{"formula": "Al2Mn3PdZr2", "sg": "P3m1", "xc": "MACE-MPA-0 (machine-learned potential)", "E_f [eV/atom]": -0.3}
{"formula": "4H-SnS2", "sg": "P63mc", "case": "+1% uniaxial strain along [11-20]", "xc": "rev-vdW-DF2", "atomic volume [Å3/atom]": 23}
{"formula": "monoclinic NbTe2", "sg": "C2/m", "measured": "band gap 0 eV (a metal, no gap)", "xc": "HSE", "calculated bandgap energy [eV]": 0.0}
{"formula": "Ba2BiCdP", "sg": "Cmc21", "xc": "GGA-PBEsol", "atomic volume [Å3/atom]": 33}
{"formula": "Pt3S3Se5V", "sg": "P3m1", "xc": "rVV10+SOC", "DOS within ~0.4 eV of E_F [states/eV per atom]": 0.375, "maximum spin magnetic moment on a single atom [μB]": 1.363, "highest atom-resolved orbital moment m_L in absolute value [μB]": 0.039}
{"formula": "Fe7Ir", "sg": "I4/mmm", "xc": "SevenNet-0 (machine-learned potential)", "E_f [eV/atom]": -0.1}
{"formula": "Ir7W", "sg": "Fm-3m", "xc": "OFR2", "DOS within ~0.2 eV of E_F [states/eV per atom]": 0.650}
{"formula": "Mg2Ga2S2Se3", "sg": "P-3m1", "xc": "LDA", "stiffness matrix element C33 [GPa]": 68.11, "stiffness matrix element C44 [GPa]": 16.78, "isotropic Poisson ratio (VRH)": 0.277}